Computed values

compound  space group  functional  result
rhombohedral Ga$_{2}$In$_{3}$NSb$_{4}$  R3m, no. 160  PET-OMAD-S (machine-learned potential)  G$_{VRH}$ 16.74 GPa; modulus of elasticity (Hill average) 45.11 GPa; elastic modulus C$_{11}$ 67.69 GPa; elastic modulus C$_{12}$ 40.15 GPa; elastic modulus C$_{13}$ 32.35 GPa; elastic modulus C$_{33}$ 102.9 GPa
trigonal AsBGaN  P3m1, no. 156  MACE-MPA-0 (machine-learned potential)  G$_{VRH}$ 49.78 GPa; modulus of elasticity (Hill average) 127.0 GPa; elastic modulus C$_{11}$ 164.1 GPa; elastic modulus C$_{12}$ 59.34 GPa; elastic modulus C$_{13}$ 50.47 GPa; elastic modulus C$_{33}$ 200.2 GPa
CaMg2Al2  Cm  PET-OMat-S (machine-learned potential)  G$_{VRH}$ 17.89 GPa; modulus of elasticity (Hill average) 46.43 GPa
InGa2Sb3  P63mc  SevenNet-l3i5+D3(BJ) (machine-learned potential)  G$_{VRH}$ 14.27 GPa; modulus of elasticity (Hill average) 38.05 GPa; elastic modulus C$_{11}$ 56.56 GPa; elastic modulus C$_{12}$ 27.85 GPa; elastic modulus C$_{13}$ 26.18 GPa; elastic modulus C$_{33}$ 69.37 GPa